Simulation summary

We ran HSE on rock-salt BaO (space group No. 225) and found that its calculated smallest direct gap is 3.329 eV and its hole mass (harmonic mean over directions) is 0.952 m_e. Experimentally, BaO (Fm-3m) has a smallest direct gap of 3.98 eV (NaCl type, single crystal, 2 K, direct gap at X point).
We ran MACE-MPA-0 (machine-learned potential) on Hf₅Al₄ (space group No. 193) and found that its elastic constant C44 is 52.93 GPa, its Poisson's ratio (Hill average) is 0.273, its longitudinal speed of sound in a polycrystal is 4.514 km/s, its transverse speed of sound in a polycrystal is 2.525 km/s and its elastic Debye temperature is 312.3 K.
We ran GGA-PBEsol on NbMoCo₆ (space group No. 123) and found that its elastic constant C13 is 200.7 GPa, its elastic constant C33 is 353.7 GPa, its elastic constant C44 is 159.0 GPa, its largest spin moment on one atom is 0.946 μB, its Poisson's ratio (Hill average) is 0.293 and its longitudinal speed of sound in a polycrystal is 6.516 km/s.
When SrZn₂Au₂Al₂ (space group No. 166) is calculated with HSE (remark: without LO-TO splitting), the highest zone-center phonon frequency is 292 cm-1.
We ran r²SCAN on LaIrBiO₆ (space group No. 163) and found that its density is 7.944 g/cm³, its mean distance to the nearest neighbour is 2.053 Å, its lattice constant a is 5.530 Å, its lattice constant c is 10.04 Å and its mean distance from the Bi site to its 6 nearest neighbours is 2.202 Å.
When 15R-ZnS (space group No. 160) (-1.5% uniaxial deformation along [0001]) is calculated with HSE, the mean transverse strain is 0.419 %.
When IrAsTe (space group No. 29) (-1.5% uniaxial deformation along [010]) is calculated with HSE, the calculated band gap is 1.38 eV.
We ran DFT-LDA on γ-SeO2 (space group Pmc21) (-2% biaxial strain in the (001) plane) and found that its calculated smallest direct gap is 3.625 eV.
We ran r²SCAN on TiW3Si2C6 (space group P3m1) and found that its volume is 12.1 Å³/atom.
We ran SevenNet-l3i5 (machine-learned potential) on FePt3Ni8 (space group P2/m) (+1.5% biaxial strain in the (100) plane) and found that its energy relative to the unstrained cell is 4.677 meV/atom and its mean in-plane stress, positive in tension is 4.025 GPa.
When BiTlF₆ (space group No. 225) (+2.4% uniaxial deformation along [001]) is calculated with AM05, the calculated smallest direct gap is 2.860 eV.
When Hf₂Zr₂Pt₃Au (space group No. 42) is calculated with GGA-PBEsol, the calculated band gap is 0.00 eV.